Relaxed structures from a DFT study of an O vacancy near the interface of ZrO2/SiO2 on Si(001)

They can include metastable forms and reference structures, such as a clean host or a free molecule. Learned potentials proposed many of the starting structures, and made any amorphous part.

A periodic cell (H4O129Si122Zr33, charge +1, net moment 1 μB), relaxed in r2SCAN:
288
Lattice="10.8885 0 0 0 10.8885 0 1.0815 -0.3679 38.1182" pbc="T T T"
O 2.856 2.75 0.128
O 8.327 8.128 0.193
Si 4.033 3.878 0.29
Si 9.456 9.298 0.295
Si 1.602 1.75 0.441
Si 2.008 7.082 0.423
Si 4.108 9.41 0.437
Si 7.208 6.991 0.518
Si 7.508 1.829 0.586
Si 9.185 3.603 0.62
Si 2.836 0.074 1.636
Si 0.242 8.181 1.572
Si 8.477 0.048 1.735
Si 5.673 2.811 1.668
Si 3.038 5.482 1.74
Si 8.316 5.408 1.817
Si 5.639 8.217 1.76
Si 0.108 2.789 1.867
Si 4.277 1.405 2.997
Si 9.789 6.819 3.022
Si 1.537 9.559 3.025
Si 1.566 4.18 3.09
Si 4.351 6.826 3.149
Si 7.035 9.596 3.069
Si 9.788 1.32 3.21
Si 6.931 4.129 3.178
Si 5.634 0.053 4.406
Si 2.934 2.763 4.399
Si 2.919 8.212 4.407
Si 8.408 8.192 4.393
Si 0.26 -0.024 4.516
Si 8.354 2.731 4.459
Si 0.222 5.514 4.462
Si 5.653 5.491 4.558
Si 1.612 1.397 5.813
Si 6.989 1.387 5.805
Si 4.258 4.104 5.825
Si 9.739 4.115 5.797
Si 1.576 6.869 5.806
Si 7.064 6.861 5.83
Si 9.741 9.523 5.819
Si 4.291 9.566 5.787
Si 8.368 0.021 7.139
Si 2.957 0.041 7.184
Si 0.22 2.753 7.157
Si 5.644 2.753 7.163
Si 2.918 5.495 7.16
Si 8.4 5.473 7.188
Si 0.213 8.183 7.187
Si 5.668 8.215 7.163
Si 4.322 1.401 8.55
Si 9.724 1.384 8.503
Si 1.569 4.138 8.518
Si 7.006 4.105 8.524
Si 4.302 6.832 8.519
Si 1.577 9.551 8.526
Si 7.035 9.57 8.531
Si 9.753 6.831 8.563
Si 5.702 0.046 9.897
Si 11.064 0.002 9.858
Si 8.355 2.73 9.88
Si 2.963 2.807 9.864
Si 5.657 5.468 9.89
Si 11.107 5.466 9.913
Si 2.958 8.202 9.886
Si 8.376 8.2 9.906
Si 1.571 1.402 11.103
Si 9.693 4.107 11.225
Si 1.594 6.842 11.25
Si 4.363 9.556 11.229
Si 7.036 1.381 11.317
Si 4.326 4.126 11.302
Si 6.999 6.838 11.253
Si 9.714 9.559 11.298
Si 2.977 0.108 12.432
Si 11.07 2.678 12.464
Si 2.974 5.534 12.637
Si 8.351 5.485 12.607
Si 11.118 8.196 12.611
Si 8.338 -0.016 12.73
Si 5.687 2.75 12.69
Si 5.69 8.2 12.666
Si 1.538 4.061 13.746
Si 1.68 9.629 13.778
Si 4.289 1.331 13.965
Si 9.796 1.347 13.962
Si 9.743 6.838 13.97
Si 7.027 4.141 14.061
Si 4.266 6.931 14.084
Si 7.01 9.504 14.191
Si 2.633 2.534 15.099
Si 10.949 5.205 15.109
Si 0.57 0.206 15.196
Si 8.743 2.994 15.223
Si 3.289 8.786 15.249
Si 5.866 5.781 15.35
Si 5.1 10.418 15.277
Si 8.247 7.869 15.496
O 1.579 1.41 15.659
O 9.857 4.108 15.729
O 7.069 6.786 15.814
H 0.851 5.833 16.192
O 3.072 3.353 16.439
O 8.188 2.221 16.558
O 11.204 10.262 16.596
H 5.37 -0.038 16.68
O 2.493 8.652 16.716
O 5.142 5.409 16.767
O 8.913 8.127 16.992
Si 1.291 9.37 17.555
Si 2.599 3.406 17.981
O 6.478 3.544 17.984
O 10.035 5.943 18.032
Si 7.88 2.737 18.054
O 1.076 4.002 18.109
Si 5.32 4.656 18.17
Si 9.793 7.534 18.225
O 11.232 8.27 18.27
O 2.677 1.923 18.6
O 9.233 3.506 18.559
O 3.83 4.228 18.682
Si 10.514 4.524 18.667
O 1.982 10.27 18.715
O 7.524 1.509 19.02
O 5.942 5.584 19.353
Si 2.072 0.771 19.532
O 9.02 7.769 19.671
O 0.571 1.275 19.929
O 6.678 10.113 20.043
O 10.75 4.772 20.249
Si 7.56 0.577 20.317
O 9.141 0.258 20.571
O 2.949 0.585 20.883
Si 6.375 5.197 20.863
Si 10.429 1.037 21.123
O 7.834 4.577 21.164
Si 9.211 8.021 21.261
Zr 5.977 8.812 21.333
O 5.295 4.145 21.506
O 6.343 6.662 21.582
O 10.374 8.997 21.64
O 7.067 1.257 21.696
O 3.266 5.75 21.763
Zr 9.751 4.484 21.857
O 10.061 2.419 21.962
O 4.132 8.235 22.005
O 9.362 6.621 22.131
O 7.854 8.584 22.075
O 2.841 3.144 22.216
Si 3.9 4.347 22.263
O 1.535 7.66 22.26
O 11.147 0.317 22.4
Si 3.01 7.168 22.476
O 5.37 10.297 22.629
Zr 3.139 1.028 22.796
O 11.32 4.817 23.234
Zr 0.688 9.23 23.198
Zr 7.599 6.632 23.372
O 2.586 9.958 23.377
Zr 6.588 0.865 23.585
O 4.881 1.949 23.661
O 1.649 1.823 23.895
O 3.877 4.557 23.931
O 6.48 5.006 23.927
Zr 10.456 1.552 24.041
O 8.872 4.871 24.008
O 8.43 1.992 24.092
O 3.337 7.178 24.149
O 5.896 7.608 24.138
Zr 4.446 9.195 24.207
Zr 1.865 3.842 24.265
Zr 10.422 6.02 24.837
O 11.461 7.839 24.79
O 10.635 10.61 24.825
O 8.722 7.448 24.871
O 6.253 10.143 24.954
Zr 7.539 3.614 25.134
Zr 5.058 5.929 25.073
O 3.734 0.31 25.198
O 10.989 3.103 25.367
O 6.583 1.678 25.629
O 1.383 5.481 25.599
Zr 4.537 2.206 25.809
O 2.72 3.068 26.086
O 5.607 4.013 26.064
Zr 2.133 7.333 26.121
O 3.729 8.747 26.139
O 6.692 6.276 26.465
O 3.77 6.003 26.638
O 8.606 9.755 26.631
O 9.762 5.982 26.716
Zr 6.806 -0.235 26.84
Zr 8.3 7.58 26.884
Zr 10.524 10.418 26.901
O 1.479 0.793 27.003
O 1.291 9.127 27.011
Zr 3.047 10.466 27.028
O 9.93 1.464 27.137
O 8.003 3.741 27.05
Zr 0.929 2.745 27.263
O 4.723 0.899 27.475
O 6.469 8.832 27.688
Zr 6.514 4.894 28.026
O 9.992 7.924 28.15
O 1.923 6.861 28.207
O 7.274 1.116 28.318
O 10.38 3.922 28.345
Zr 8.895 2.47 28.548
Zr 3.392 5.449 28.528
O 4.869 3.68 28.601
O 2.168 3.852 28.594
O 8.01 6.188 28.699
Zr 9.952 5.872 28.912
O 5.178 6.375 29.037
O 2.821 9.65 29.013
O 10.594 10.315 29.02
Zr 0.852 8.511 29.137
Zr 5.608 1.852 29.35
O 0.836 1.841 29.497
Zr 5.773 8.329 29.538
O 7.292 3.455 29.557
O 5.414 10.5 29.831
O 3.707 1.477 30.026
O 11.078 6.949 30.293
Zr 2.29 2.869 30.378
O 9.23 1.862 30.467
O 7.383 8.227 30.553
Zr 3.593 10.349 30.688
Zr 10.837 0.453 30.761
O 9.542 4.691 30.936
O 4.445 8.492 31.1
O 0.965 9.387 31.052
O 5.852 2.478 31.411
Zr 7.922 3.25 31.586
O 1.87 0.938 31.797
O 1.107 3.862 31.789
O 3.582 3.551 32.084
Si 7.675 8.428 32.13
Si 10.578 4.581 32.161
O 7.037 4.943 32.26
O 2.44 7.209 32.399
O 9.146 7.888 32.398
Zr 11.138 7.931 32.355
O 9.826 0.021 32.457
O 7.388 9.966 32.52
Si 4.816 2.668 32.653
O 7.819 1.719 32.828
Zr 2.533 5.232 32.764
O 11.198 5.886 32.874
O 6.482 7.594 32.949
O 3.174 9.89 32.878
O 4.16 1.227 33.029
Si 8.367 0.237 33.129
Si 2.687 0.524 33.17
O 9.818 3.601 33.246
O 4.709 5.961 33.194
Zr 4.087 8.011 33.175
Si 6.366 5.943 33.306
O 5.392 3.357 34.012
O 11.192 8.752 34.15
O 1.886 0.789 34.508
O 8.238 0.072 34.748
O 2.391 5.221 34.672
O 7.186 5.845 34.703
Si 9.99 3.457 34.92
O 3.365 7.639 35.002
O 11.513 2.906 35.267
O 8.787 2.523 35.414
O 9.236 7.492 35.425
O 3.465 2.556 35.494
O 9.634 4.934 35.456
Si 1.943 1.959 35.65
Si 5.093 2.821 35.552
Si 10.721 8.177 35.586
Si 7.8 1.269 35.749
O 6.188 1.601 35.665
Si 8.482 6.076 35.677
Si 2.403 6.502 35.692
O 11.784 7.011 35.949
O 5.424 3.826 36.789
O 10.784 9.266 36.807
O 1.867 1.265 37.104
O 2.853 5.921 37.126
O 8.135 0.828 37.25
O 7.867 6.006 37.172
H 5.833 9.611 37.338
H 10.737 3.656 37.402
O 4.105 7.908 38.067

A periodic cell (H4O129Si122Zr33), relaxed in r2SCAN:
288
Lattice="10.8885 0 0 0 10.8885 0 1.0815 -0.3679 38.1182" pbc="T T T"
O 2.845 2.737 0.159
O 8.326 8.12 0.211
Si 4.022 3.866 0.283
Si 9.451 9.295 0.279
Si 2.013 7.088 0.445
Si 1.598 1.728 0.459
Si 7.215 6.974 0.521
Si 4.117 9.411 0.455
Si 7.497 1.827 0.578
Si 9.186 3.595 0.624
Si 0.239 8.185 1.576
Si 8.473 0.045 1.724
Si 2.841 0.067 1.658
Si 5.67 2.811 1.671
Si 3.04 5.475 1.746
Si 8.322 5.398 1.83
Si 5.645 8.203 1.765
Si 0.104 2.778 1.875
Si 4.282 1.403 3.007
Si 9.793 6.815 3.027
Si 1.536 9.551 3.037
Si 1.566 4.172 3.094
Si 7.04 9.589 3.069
Si 9.781 1.31 3.212
Si 6.929 4.122 3.185
Si 4.354 6.816 3.156
Si 5.638 0.044 4.41
Si 2.934 2.757 4.405
Si 2.92 8.201 4.414
Si 8.41 8.186 4.396
Si 0.257 -0.03 4.521
Si 8.351 2.72 4.464
Si 0.224 5.507 4.467
Si 5.654 5.484 4.566
Si 1.612 1.39 5.817
Si 6.99 1.376 5.812
Si 4.259 4.097 5.832
Si 9.739 4.106 5.799
Si 1.578 6.858 5.813
Si 7.067 6.854 5.834
Si 9.742 9.514 5.825
Si 4.293 9.558 5.789
Si 8.37 0.011 7.145
Si 2.957 0.032 7.186
Si 0.22 2.745 7.161
Si 5.644 2.743 7.167
Si 2.919 5.486 7.167
Si 8.402 5.465 7.191
Si 0.214 8.174 7.192
Si 5.669 8.207 7.167
Si 9.726 1.375 8.507
Si 1.57 4.128 8.524
Si 7.008 4.096 8.527
Si 4.304 6.823 8.524
Si 1.579 9.542 8.53
Si 7.037 9.56 8.537
Si 4.322 1.392 8.553
Si 9.754 6.82 8.568
Si 5.702 0.038 9.901
Si 11.066 -0.008 9.861
Si 8.356 2.72 9.883
Si 2.964 2.797 9.868
Si 5.659 5.459 9.894
Si 11.107 5.456 9.918
Si 2.96 8.193 9.889
Si 8.377 8.188 9.911
Si 1.573 1.392 11.107
Si 9.694 4.096 11.23
Si 4.365 9.547 11.232
Si 7.036 1.371 11.32
Si 4.328 4.117 11.307
Si 1.595 6.832 11.252
Si 7.001 6.825 11.26
Si 9.716 9.548 11.3
Si 2.978 0.097 12.436
Si 11.072 2.667 12.467
Si 2.976 5.526 12.641
Si 8.351 5.469 12.615
Si 11.12 8.184 12.614
Si 8.339 -0.028 12.73
Si 5.689 2.741 12.694
Si 5.691 8.192 12.668
Si 1.541 4.051 13.747
Si 1.682 9.616 13.781
Si 4.291 1.322 13.967
Si 9.798 1.333 13.962
Si 9.745 6.825 13.971
Si 7.028 4.126 14.073
Si 4.268 6.926 14.086
Si 7.014 9.492 14.193
Si 2.635 2.526 15.103
Si 10.952 5.192 15.113
Si 0.57 0.191 15.199
Si 8.745 2.971 15.234
Si 3.293 8.782 15.257
Si 5.107 10.411 15.278
Si 5.864 5.771 15.353
Si 8.253 7.857 15.5
O 1.577 1.399 15.645
O 9.859 4.092 15.717
O 7.07 6.776 15.805
H 0.857 5.821 16.19
O 3.066 3.34 16.441
O 8.207 2.185 16.563
O 11.209 10.253 16.597
H 5.379 -0.043 16.679
O 2.504 8.661 16.721
O 5.125 5.409 16.759
O 8.924 8.116 16.984
Si 1.298 9.372 17.571
O 6.472 3.526 17.91
Si 2.595 3.392 17.99
O 10.043 5.932 18.017
Si 7.875 2.726 18.055
O 1.073 3.993 18.1
Si 5.323 4.638 18.158
Si 9.801 7.522 18.228
O 11.243 8.254 18.257
O 9.226 3.506 18.538
O 2.672 1.909 18.6
O 3.832 4.215 18.671
Si 10.512 4.517 18.676
O 1.976 10.274 18.726
O 7.498 1.528 19.043
O 5.97 5.552 19.325
Si 2.076 0.771 19.565
O 9.029 7.767 19.659
O 0.574 1.281 19.946
O 6.678 10.121 20.047
O 10.748 4.762 20.247
Si 7.554 0.583 20.34
O 9.144 0.284 20.561
O 2.958 0.585 20.901
Si 6.374 5.194 20.855
Si 10.429 1.049 21.144
O 7.834 4.573 21.154
Si 9.22 8.031 21.253
Zr 5.967 8.824 21.353
O 5.269 4.162 21.479
O 6.352 6.673 21.534
O 10.371 9.03 21.606
O 7.069 1.253 21.72
O 3.232 5.753 21.711
O 4.101 8.241 21.849
Zr 9.75 4.481 21.875
O 10.053 2.429 21.974
O 9.384 6.627 22.111
O 7.867 8.583 22.064
O 2.84 3.129 22.19
Si 3.867 4.359 22.238
O 1.518 7.682 22.198
O 11.152 0.338 22.419
Si 2.998 7.191 22.401
O 5.343 10.312 22.637
Zr 3.156 1.057 22.828
O 11.324 4.795 23.245
Zr 0.686 9.231 23.179
Zr 7.602 6.638 23.335
O 2.581 9.961 23.362
Zr 6.581 0.857 23.618
O 4.897 1.971 23.685
O 1.675 1.851 23.946
O 3.842 4.593 23.895
O 6.475 5.007 23.852
O 8.862 4.854 23.972
O 5.893 7.638 24.045
Zr 10.466 1.568 24.08
O 8.43 1.97 24.114
O 3.335 7.234 24.062
Zr 4.418 9.204 24.203
Zr 1.871 3.873 24.327
O 11.421 7.836 24.745
Zr 10.382 6.014 24.832
O 8.702 7.438 24.848
O 10.633 10.619 24.83
Zr 5.093 5.945 25.029
O 6.239 10.127 24.963
Zr 7.499 3.606 25.117
O 3.716 0.33 25.182
O 11.004 3.097 25.419
O 1.311 5.489 25.613
O 6.562 1.656 25.658
Zr 4.54 2.187 25.87
O 5.556 4.004 25.983
Zr 2.1 7.351 26.094
O 3.724 8.754 26.118
O 2.736 3.175 26.219
O 3.66 6.017 26.407
O 6.697 6.245 26.408
O 8.592 9.73 26.642
O 9.693 5.928 26.699
Zr 8.271 7.549 26.877
Zr 10.504 10.405 26.903
Zr 6.77 10.6 26.864
O 1.483 0.813 27.009
O 7.978 3.679 27.016
O 1.272 9.142 26.974
Zr 3.025 10.458 27.019
O 9.942 1.45 27.148
Zr 0.922 2.759 27.331
O 4.723 0.808 27.496
O 6.462 8.754 27.677
Zr 6.438 4.852 28.026
O 10.03 7.864 28.11
Zr 3.565 5.265 28.227
O 2.011 6.892 28.153
O 7.289 1.045 28.319
O 10.334 3.893 28.365
Zr 8.838 2.444 28.5
O 4.753 3.516 28.611
O 7.965 6.266 28.694
O 2.088 3.912 28.812
Zr 9.883 5.849 28.896
O 2.797 9.616 28.99
O 10.576 10.245 29.012
O 5.093 6.327 29.116
Zr 0.888 8.42 29.091
Zr 5.608 1.821 29.337
O 11.713 1.753 29.477
Zr 5.794 8.217 29.525
O 7.261 3.424 29.568
O 5.407 10.375 29.8
O 3.711 1.384 30.127
O 11.055 6.897 30.296
O 9.221 1.83 30.45
Zr 2.247 2.726 30.393
O 7.382 8.195 30.595
Zr 10.774 0.376 30.732
Zr 3.617 10.255 30.654
O 9.517 4.663 30.969
O 0.97 9.326 31.041
O 4.46 8.408 31.133
O 5.843 2.44 31.435
Zr 7.904 3.202 31.554
O 1.736 0.93 31.84
O 1.147 3.911 31.759
O 3.628 3.693 31.937
Si 10.585 4.562 32.161
Si 7.645 8.395 32.165
O 7.006 4.897 32.288
Zr 11.1 7.895 32.314
O 9.775 -0.088 32.434
O 2.446 7.141 32.37
O 9.115 7.855 32.452
Si 4.767 2.725 32.606
O 7.326 9.924 32.579
O 7.836 1.685 32.838
Zr 2.51 5.221 32.865
O 11.183 5.861 32.916
O 3.206 9.906 32.865
O 4.017 1.352 33.035
O 6.458 7.551 32.989
Si 8.342 0.192 33.132
Si 2.626 0.512 33.155
Zr 4.093 7.99 33.155
O 9.883 3.547 33.257
O 4.689 5.94 33.266
Si 6.35 5.898 33.335
O 5.31 3.381 34.004
O 11.21 8.691 34.142
O 1.87 0.718 34.54
O 7.186 5.8 34.729
O 8.243 0.051 34.763
O 2.349 5.172 34.76
Si 10.006 3.425 34.919
O 3.318 7.619 34.996
O 11.512 2.853 35.307
O 8.79 2.511 35.426
O 9.231 7.465 35.441
O 3.445 2.509 35.534
Si 5.065 2.805 35.532
O 9.65 4.905 35.463
O 6.182 1.604 35.625
Si 10.717 8.152 35.576
Si 7.791 1.264 35.733
Si 1.932 1.892 35.669
Si 8.492 6.04 35.68
Si 2.383 6.498 35.725
O 11.766 6.997 36.015
O 5.402 3.8 36.785
O 10.763 9.259 36.794
O 1.863 1.208 37.135
O 2.861 5.925 37.157
O 7.886 5.971 37.185
O 8.095 0.835 37.252
H 10.749 3.665 37.417
H 5.841 9.617 37.359
O 4.108 7.914 38.09

A periodic cell (H4O129Si122Zr33), relaxed in r2SCAN:
288
Lattice="10.8885 0 0 0 10.8885 0 1.0815 -0.3679 38.1182" pbc="T T T"
O 2.868 2.733 0.157
O 8.327 8.12 0.217
Si 4.046 3.86 0.295
Si 9.472 9.274 0.292
Si 1.603 1.74 0.431
Si 2.009 7.046 0.382
Si 4.107 9.387 0.431
Si 7.208 6.978 0.511
Si 7.52 1.808 0.578
Si 9.192 3.586 0.621
Si 2.832 0.054 1.628
Si 0.252 8.146 1.561
Si 8.488 0.028 1.73
Si 5.684 2.785 1.667
Si 3.037 5.465 1.73
Si 8.313 5.389 1.813
Si 5.638 8.199 1.758
Si 0.111 2.769 1.869
Si 4.278 1.381 2.991
Si 9.79 6.797 3.016
Si 1.537 9.533 3.017
Si 1.569 4.162 3.087
Si 4.347 6.807 3.144
Si 7.038 9.578 3.063
Si 9.789 1.301 3.21
Si 6.933 4.107 3.177
Si 5.634 0.03 4.403
Si 2.935 2.741 4.394
Si 2.918 8.192 4.406
Si 8.409 8.17 4.387
Si 8.354 2.71 4.46
Si 0.221 5.492 4.46
Si 0.261 10.839 4.511
Si 5.649 5.47 4.552
Si 1.611 1.374 5.808
Si 6.986 1.366 5.804
Si 4.256 4.083 5.823
Si 9.739 4.094 5.797
Si 1.573 6.848 5.804
Si 7.062 6.839 5.825
Si 4.29 9.545 5.785
Si 9.739 9.501 5.816
Si 8.365 -0.002 7.138
Si 2.955 0.019 7.183
Si 0.218 2.729 7.155
Si 5.64 2.731 7.162
Si 2.914 5.472 7.158
Si 8.396 5.452 7.186
Si 0.209 8.161 7.187
Si 5.666 8.192 7.162
Si 9.72 1.362 8.503
Si 1.565 4.116 8.518
Si 7.003 4.084 8.524
Si 4.298 6.809 8.519
Si 1.573 9.53 8.526
Si 7.031 9.547 8.531
Si 4.317 1.38 8.55
Si 9.747 6.809 8.564
Si 5.696 0.024 9.898
Si 11.059 -0.021 9.859
Si 8.35 2.707 9.881
Si 2.957 2.784 9.866
Si 5.651 5.446 9.892
Si 11.1 5.442 9.914
Si 2.953 8.179 9.886
Si 8.37 8.177 9.908
Si 1.564 1.381 11.106
Si 9.686 4.084 11.229
Si 4.356 9.534 11.231
Si 7.028 1.358 11.319
Si 4.319 4.104 11.305
Si 1.587 6.819 11.25
Si 6.992 6.815 11.257
Si 9.707 9.536 11.3
Si 2.969 0.085 12.436
Si 11.062 2.655 12.469
Si 2.966 5.511 12.641
Si 8.341 5.46 12.613
Si 11.11 8.171 12.613
Si 8.329 -0.04 12.732
Si 5.678 2.727 12.694
Si 5.681 8.178 12.668
Si 1.53 4.039 13.751
Si 1.67 9.605 13.779
Si 4.279 1.31 13.97
Si 9.784 1.324 13.966
Si 9.734 6.815 13.974
Si 7.014 4.118 14.069
Si 4.255 6.912 14.087
Si 7.001 9.48 14.194
Si 2.622 2.513 15.109
Si 10.939 5.182 15.115
Si 0.557 0.179 15.2
Si 8.729 2.967 15.233
Si 3.276 8.766 15.257
Si 5.091 10.396 15.281
Si 5.849 5.758 15.359
Si 8.239 7.845 15.504
O 1.567 1.384 15.652
O 9.846 4.083 15.722
O 7.058 6.763 15.808
H 0.842 5.809 16.197
O 3.052 3.327 16.449
O 8.175 2.194 16.563
O 11.193 10.237 16.596
H 5.365 -0.059 16.682
O 2.48 8.634 16.718
O 5.118 5.399 16.771
O 8.903 8.102 16.993
Si 1.278 9.351 17.568
Si 2.581 3.381 17.997
O 6.468 3.539 17.957
O 10.022 5.919 18.028
Si 7.861 2.719 18.062
O 1.06 3.984 18.113
Si 5.306 4.642 18.178
Si 9.777 7.509 18.238
O 11.218 8.244 18.267
O 9.221 3.482 18.549
O 2.655 1.897 18.609
O 3.817 4.204 18.682
Si 10.497 4.505 18.686
O 1.968 10.253 18.718
O 7.478 1.499 19.023
O 5.928 5.569 19.355
Si 2.058 0.748 19.558
O 8.998 7.747 19.67
O 11.446 1.245 19.948
O 6.645 10.095 20.035
Si 7.534 0.552 20.317
O 10.731 4.758 20.258
O 9.121 0.239 20.527
O 2.941 0.56 20.896
Si 6.371 5.188 20.869
Si 10.394 1.014 21.13
O 7.825 4.547 21.134
Si 9.192 8.002 21.267
Zr 5.961 8.809 21.362
O 5.293 4.138 21.511
O 6.349 6.654 21.58
O 10.38 8.956 21.616
O 7.064 1.225 21.701
O 3.263 5.732 21.768
O 10.034 2.404 21.949
Zr 9.727 4.463 21.879
O 4.116 8.216 21.981
O 9.325 6.6 22.129
O 7.847 8.59 22.08
O 2.855 3.124 22.22
Si 3.904 4.337 22.282
O 1.526 7.635 22.26
O 11.065 0.276 22.413
Si 3.002 7.152 22.481
O 5.336 10.3 22.64
Zr 3.157 1.007 22.821
O 11.304 4.805 23.222
Zr 0.673 9.204 23.204
Zr 7.575 6.627 23.402
O 2.565 9.937 23.369
Zr 6.587 0.852 23.605
O 4.893 1.952 23.669
O 1.622 1.792 23.847
O 3.866 4.551 23.943
O 6.462 5.002 23.947
O 8.858 4.865 24.008
Zr 10.437 1.525 24.062
O 8.417 1.988 24.085
O 3.331 7.172 24.148
O 5.877 7.609 24.138
Zr 4.425 9.186 24.226
Zr 1.85 3.813 24.254
Zr 10.422 6.014 24.835
O 11.461 7.82 24.792
O 10.631 10.583 24.837
O 8.716 7.45 24.87
O 6.246 10.138 24.96
Zr 7.525 3.611 25.146
Zr 5.024 5.925 25.118
O 3.729 0.294 25.171
O 10.987 3.079 25.354
O 6.589 1.672 25.636
O 1.372 5.455 25.586
Zr 4.535 2.204 25.815
O 2.711 3.015 26.027
O 5.594 4.003 26.087
O 3.724 8.732 26.145
Zr 2.139 7.285 26.157
O 6.683 6.277 26.466
O 8.589 9.761 26.622
O 3.74 5.981 26.662
O 9.768 5.994 26.715
Zr 6.795 -0.228 26.856
Zr 8.292 7.591 26.886
Zr 10.512 10.4 26.913
O 1.466 0.777 26.985
O 1.293 9.117 27.012
Zr 3.032 10.457 27.021
O 9.91 1.45 27.127
O 7.998 3.751 27.052
Zr 0.945 2.739 27.279
O 4.714 0.894 27.466
O 6.472 8.83 27.692
Zr 6.496 4.906 28.043
O 9.989 7.962 28.122
O 1.899 6.862 28.242
O 7.275 1.122 28.322
O 10.383 3.936 28.332
Zr 8.904 2.479 28.539
O 2.223 3.843 28.473
O 4.877 3.693 28.656
Zr 3.372 5.483 28.706
O 8.023 6.195 28.692
Zr 9.962 5.886 28.898
O 5.208 6.397 29.049
O 2.827 9.661 29.002
O 10.61 10.342 29.029
Zr 0.853 8.536 29.139
Zr 5.611 1.863 29.364
O 0.863 1.884 29.464
O 7.305 3.464 29.559
Zr 5.794 8.353 29.556
O 5.419 10.504 29.829
O 3.729 1.486 30.039
Zr 2.355 2.965 30.348
O 11.029 7.005 30.295
O 9.247 1.88 30.462
O 7.417 8.244 30.556
Zr 10.89 0.514 30.747
Zr 3.583 10.363 30.686
O 9.556 4.688 30.923
O 1.005 9.412 31.047
O 4.451 8.506 31.098
O 5.867 2.492 31.428
Zr 7.935 3.264 31.575
O 1.923 0.927 31.797
O 1.091 3.791 31.807
Si 10.592 4.567 32.146
Si 7.71 8.451 32.131
O 3.567 3.49 32.16
O 7.078 4.968 32.254
Zr 11.17 7.948 32.337
O 2.438 7.249 32.404
O 9.174 7.912 32.422
O 9.875 0.065 32.454
O 7.432 9.995 32.506
Zr 2.538 5.231 32.624
Si 4.837 2.652 32.679
O 7.847 1.741 32.84
O 11.223 5.887 32.816
O 3.196 9.89 32.895
O 6.518 7.622 32.953
Si 8.412 0.262 33.115
O 4.219 1.199 33.077
Si 2.724 0.528 33.173
O 4.744 5.977 33.156
Zr 4.092 8.009 33.169
O 9.816 3.627 33.258
Si 6.391 5.969 33.285
O 5.432 3.356 34.028
O 11.217 8.758 34.153
O 1.911 0.81 34.506
O 2.433 5.223 34.592
O 8.277 0.082 34.739
O 7.202 5.858 34.696
Si 10.007 3.47 34.918
O 3.397 7.635 35.013
O 11.527 2.921 35.282
O 8.813 2.532 35.438
O 9.259 7.494 35.442
O 3.493 2.56 35.525
O 9.649 4.939 35.479
Si 1.963 1.977 35.641
Si 5.12 2.82 35.554
Si 2.431 6.465 35.634
Si 10.757 8.158 35.573
Si 7.828 1.271 35.74
O 6.215 1.6 35.687
Si 8.494 6.082 35.668
O 11.813 6.986 35.93
O 5.448 3.815 36.809
O 10.817 9.235 36.817
O 1.873 1.277 37.101
O 2.867 5.887 37.091
O 8.161 0.809 37.244
O 7.868 6.008 37.166
H 5.839 9.593 37.34
H 10.757 3.647 37.412
O 4.108 7.883 38.066
